{"formula": "Ag₂CdSiTe₄", "sg": "I4̄2m, no. 121", "case": "(100) surface, 6.3 Å film", "xc": "HSE06 hybrid DFT", "mean distance to the nearest neighbour [Å]": 2.607, "distance between the film's outermost nuclei [Å]": 5.669, "shortest distance between two atoms [Å]": 2.526}
{"formula": "Mg2Y3Au2AgIn", "sg": "Amm2", "case": "(110) surface, 5.8 Å film", "xc": "r2SCAN meta-GGA", "mean distance to the nearest neighbour [Å]": 2.833, "distance between the film's outermost nuclei [Å]": 4.869, "shortest distance between two atoms [Å]": 2.732}
{"formula": "ZrTe2", "sg": "P63mc", "case": "sheet, 3 layers", "xc": "r2SCAN+D3(BJ)", "mean distance to the nearest neighbour [Å]": 2.905, "height between the outermost atoms [Å]": 17.30, "mean spacing of the layers [Å]": 6.876}
{"formula": "Hg₂SiTe₄", "sg": "I4̄2m, no. 121", "case": "(101) surface, 11.1 Å film", "xc": "HSE06 hybrid DFT", "mean distance to the nearest neighbour [Å]": 2.583, "distance between the film's outermost nuclei [Å]": 9.895, "shortest distance between two atoms [Å]": 2.469}
{"formula": "Sc5Co4Cu", "sg": "P4/mmm", "case": "(110) surface, 6.5 Å film", "xc": "r2SCAN meta-GGA", "mean distance to the nearest neighbour [Å]": 2.610, "distance between the film's outermost nuclei [Å]": 4.465, "shortest distance between two atoms [Å]": 2.479}
{"formula": "Sc₃GaO", "sg": "P6₃/mmc, no. 194", "case": "(101̄0) surface, 10.5 Å film", "xc": "r2SCAN meta-GGA", "mean distance to the nearest neighbour [Å]": 2.354, "distance between the film's outermost nuclei [Å]": 8.920, "shortest distance between two atoms [Å]": 2.195}
{"formula": "BaAuAgGe₂", "sg": "I4̄m2, no. 119", "case": "(100) surface, 4.6 Å film", "xc": "r2SCAN meta-GGA", "mean distance to the nearest neighbour [Å]": 2.696, "distance between the film's outermost nuclei [Å]": 2.840, "shortest distance between two atoms [Å]": 2.500}
{"formula": "Ca₂Pd₂Ag", "sg": "Immm, no. 71", "case": "(100) surface, 6.7 Å film", "xc": "r2SCAN meta-GGA", "mean distance to the nearest neighbour [Å]": 2.757, "distance between the film's outermost nuclei [Å]": 4.436, "shortest distance between two atoms [Å]": 2.644}